First-principles data

Compound; Symmetry; System; Theory; Average outward movement of the atoms coordinating the defect site [Å]; Maximum host-atom displacement [Å]
Hf4GaAsN2; P-6m2; neutral Ga-on-Hf antisite (site 2 of 2), 32-atom cell; GGA-PBEsol; 0.081; 0.241
tetragonal MgLa2Rh3Ge4; P-4m2, tetragonal; neutral vacancy on the rhodium sublattice (5-fold site), 30-atom supercell; r²SCAN; -0.070; 0.243
orthorhombic Ti5TaAl6; Cmmm, orthorhombic; neutral vacancy on the titanium sublattice (next to 8 Al, 1 Ta and 3 Ti), 36-atom supercell; r²SCAN; -0.016; 0.043
rhombohedral GaAl7As4Sb4; R3m, rhombohedral; neutral aluminum-on-arsenic antisite (site 4 of 4), 48-atom supercell; GGA-PBEsol; 0.060; 0.107
tetragonal Sr2Pt3AgAl4; P-4m2, tetragonal; neutral vacancy on the aluminum sublattice (site 2 of 3), 30-atom supercell; r²SCAN; 0.090; 0.136
tetragonal MgAu6; P4/mmm, tetragonal; neutral vacancy on the magnesium sublattice, 28-atom supercell; r²SCAN; -0.032; 0.079
monoclinic Sc4In2AlN7; C2/m, monoclinic; neutral vacancy on the nitrogen sublattice (next to 2 Al, 2 In and 2 Sc), 42-atom supercell; r²SCAN; 0.071; 0.209
AuInBi; P3m1; neutral Au-on-Bi antisite (next to 4 Au, 3 Bi and 3 In), 36-atom cell; r²SCAN; -0.048; 0.183
tetragonal RuCo2Cu; P4/mmm, tetragonal; neutral vacancy on the ruthenium sublattice, 32-atom supercell; r²SCAN; -0.033; 0.078
orthorhombic Mg3ZnSn2O8; Imm2, orthorhombic; neutral vacancy on the oxygen sublattice (next to 3 Mg and 1 Sn), 28-atom supercell; HSE; 0.054; 0.269
Sr2Rh4Sn3Bi; P-4m2; neutral Sn vacancy (5-fold site), 30-atom cell; r²SCAN; -0.192; 0.272
tetragonal RuIrO4; I41md, tetragonal; neutral vacancy on the ruthenium sublattice, 24-atom supercell; r²SCAN; 0.153; 0.253
monoclinic Hf3Ta2C5; C2/m, monoclinic; neutral vacancy on the hafnium sublattice (site 1 of 2), 30-atom supercell; r²SCAN; 0.081; 0.082
Cd2Zn2S3Se; R3m; neutral Cd vacancy (site 1 of 2), 32-atom cell; r²SCAN; -0.095; 0.143
Ag2MnSbSe4; Pmn21; neutral Ag vacancy, 32-atom cell; r²SCAN; -0.182; 0.369
tetragonal Ag15InSn4; P4/mmm, tetragonal; neutral tin-on-silver antisite (site 4 of 6), 40-atom supercell; r²SCAN; 0.060; 0.117
trigonal LaAg3Sb2; P-3m1, trigonal; neutral antimony-on-silver antisite (6-fold site), 36-atom supercell; r²SCAN; 0.054; 0.137
tetragonal TiNi9Zn2; P4/mmm, tetragonal; neutral vacancy on the zinc sublattice, 48-atom supercell; r²SCAN; -0.050; 0.061
YZrMo4; F-43m; neutral Y vacancy, 24-atom cell; r²SCAN; -0.029; 0.033
monoclinic Ca2CrPO7; Cm, monoclinic; neutral vacancy on the oxygen sublattice (site 2 of 5), 33-atom supercell; r²SCAN; -0.349; 0.385
orthorhombic ScAlN2; Pmm2, orthorhombic; neutral vacancy on the aluminum sublattice (site 1 of 3), 48-atom supercell; r²SCAN; 0.204; 0.249
Ge3Si4C3; Cm; neutral Ge vacancy (next to 4 Si), 30-atom cell; r²SCAN; -0.465; 1.023
tetragonal Co4ZnGa3; P4/mmm, tetragonal; neutral vacancy on the zinc sublattice, 32-atom supercell; GGA-PBEsol; -0.066; 0.078
monoclinic Pt2S3Se; Pm, monoclinic; neutral vacancy on the sulfur sublattice (site 2 of 3), 24-atom supercell; r2SCAN+D3(BJ); -0.022; 0.096